DFT results

compound & symmetry & case & functional & calculated band gap [eV] & measured \\
\hline
TiNb & No. 123 & (110) face, d_slab = 14.5 Å & HSE12 & 0.00 & - \\
Fe2CoB2 & P4/mbm & (101) surface, 5.0 Å film & PBEsol+DMFT & 0.00 & - \\
FrPbBi & Imm2 & (010) surface, 10.8 Å film & HSE12 & 1.09 & - \\
AgGaTe₂ (silver gallium telluride) & No. 160 & (112̄0) face, d_slab = 8.9 Å & r2SCAN+SOC & 0.91 & bulk AgGaTe2 (chalcopyrite, I-42d): band gap = 1.32 eV (298 K, direct) \\